Calculated properties

compound	symmetry	case	functional	remark	result
Cs₂CaClI₃ (010) surface	Immm	12.1 Å thin film	r²SCAN	-	electron affinity 1.3 eV
Sr2Cu	-	(110) film, about 8 Å thick, with Au for the outermost Cu	optB88-vdW	-	work function 2.7 eV
SrCoO2Br	Cmcm	-	HSE	-	largest spin moment on one atom 1.808 μB
Sc2MnNiO6	P21/c	(010) surface, 10.7 Å film	r²SCAN	not the ground state	ionization energy 5.8 eV
FeAl5	I4/mcm	In substituting for Al (2-fold site), 1 in 40	vdW-DF2	doubtful: it includes the strain energy of another functional's geometry	substitution energy 1.6 eV
La₄SbTe₇	P4̄m2	P replacing Te (site 2 of 5), 1 in every 14 substituted	r2SCAN+SOC	-	density of states within about 0.4 eV of the Fermi level 0.188 states/eV per atom
SnAs	I4mm	-	optB86b-vdW	-	density of states within about 0.4 eV of the Fermi level 0.311 states/eV per atom
VMo₂TaS₈	P6̄m2	-	rVV10	-	density of states within about 0.4 eV of the Fermi level 0.303 states/eV per atom; spin polarisation near the Fermi level -17.37 %; largest spin moment on one atom 0.802 μB
In₃Sn₅	Pmmm	neutral Sn on the In site (next to 2 In and 10 Sn), periodic cell with 32 atoms	r²SCAN	-	density of states within about 0.4 eV of the Fermi level 0.487 states/eV per atom
chalcopyrite CuAlS₂	I4̄2d	Pd replacing Al, 1 in every 8 substituted	LDA	doubtful: the moment doesn't fit the electron count, so bands are partly filled on this k-mesh	net spin moment of the cell 1.33 μB; largest spin moment on one atom 0.355 μB
Nb₂RhCo₂	P4/mbm	neutral Nb on the Rh site, periodic cell with 30 atoms	GGA-PBEsol	-	density of states within about 0.4 eV of the Fermi level 0.800 states/eV per atom
Ge2Si	P1	C substituting for Ge (site 2 of 8), 1 in 16	LDA	doubtful: it includes the strain energy of another functional's geometry	substitution energy 1.8 eV
Hf₈C₅N₃	R3̄m	-	HISS	-	density of states within about 0.4 eV of the Fermi level 0.156 states/eV per atom
VIr5	Cmmm	(010) surface, 11.4 Å film	r2SCAN+SOC	-	work function 5.1 eV
MnBr2	P63mc	sheet, 1 layer	EV93	-	electron affinity 3.8 eV
Ba2Ir2BGe2	C2/m	(010) surface, 8.6 Å film	PET-OMAD-S (machine-learned potential)	-	surface energy 1.1 J/m2